Formula  Space group  Theory  Remark  Mixing energy relative to In4PAs2Sb and Ga4PAs2Sb in the Pmm2 structure [meV per atom]
In2Ga2PAs2Sb  Pmm2  HSE  doubtful: it includes the strain energy of another functional's geometry  23.81
ordered In0.25Ga0.75P0.25As0.5Sb0.25  Pmm2, No. 25  HSE  doubtful: it includes the strain energy of another functional's geometry  -1.122